Computed values

## Zr3NiO (#63), spin-orbit: if heavy
r²SCAN results
phonon-limited resistivity at 300 K along the most conductive direction (r2SCAN, with any spin-orbit correction): 49.36 μΩ·cm
r2SCAN electrical resistivity anisotropy ratio (max/min, including any SOC correction): 1.72
ρph(77 K) from Ziman's formula (r2SCAN, with any SOC correction): 10.85 μΩ·cm
(1/ρ)(dρ/dT) of the phonon-limited resistivity at 300 K in r2SCAN with any SOC correction: 0.364 % per K
electron transport relaxation time τtr at 300 K (Drude model, r2SCAN, incl. any SOC correction): 6.8 fs
Drude plasma frequency from r2SCAN, SOC-corrected where applicable: 3.29 eV

## Sc2InAl5 (#123), spin-orbit: if heavy
r²SCAN results
phonon-limited resistivity at 300 K along the most conductive direction (r2SCAN, with any spin-orbit correction): 7.98 μΩ·cm
r2SCAN electrical resistivity anisotropy ratio (max/min, including any SOC correction): 1.04
ρph(77 K) from Ziman's formula (r2SCAN, with any SOC correction): 0.75 μΩ·cm
(1/ρ)(dρ/dT) of the phonon-limited resistivity at 300 K in r2SCAN with any SOC correction: 0.398 % per K
electron transport relaxation time τtr at 300 K (Drude model, r2SCAN, incl. any SOC correction): 19.0 fs
Drude plasma frequency from r2SCAN, SOC-corrected where applicable: 5.61 eV

## Mg2AlB4O (#166), spin-orbit: if heavy
r²SCAN results
phonon-limited resistivity at 300 K along the most conductive direction (r2SCAN, with any spin-orbit correction): 3.45 μΩ·cm
r2SCAN electrical resistivity anisotropy ratio (max/min, including any SOC correction): 287.03
phonon-limited electrical resistivity at 77 K from the Ziman formula: 0.10 μΩ·cm
(1/ρ)(dρ/dT) of the phonon-limited resistivity at 300 K in r2SCAN with any SOC correction: 0.644 % per K
electron transport relaxation time τtr at 300 K (Drude model, r2SCAN, incl. any SOC correction): 57.3 fs
Drude plasma frequency from r2SCAN, SOC-corrected where applicable: 4.07 eV

## Zr2CN (I41/amd), spin-orbit: if heavy
r²SCAN results
phonon-limited resistivity at 300 K along the most conductive direction (r2SCAN, with any spin-orbit correction): 11.91 μΩ·cm
r2SCAN electrical resistivity anisotropy ratio (max/min, including any SOC correction): 1.63
ρph(77 K) from Ziman's formula (r2SCAN, with any SOC correction): 0.87 μΩ·cm
phonon-limited (1/ρ)(dρ/dT) at T = 300 K: 0.480 % per K
electron transport relaxation time τtr at 300 K (Drude model, r2SCAN, incl. any SOC correction): 10.3 fs
Drude plasma frequency from r2SCAN, SOC-corrected where applicable: 5.89 eV